[GGA-PBEsol] Sc2HfNiCu2Al3 (Cm), Ni_Cu^×, 27-atom cell, from the pure elements: defect formation enthalpy ΔH_f = -0.6 eV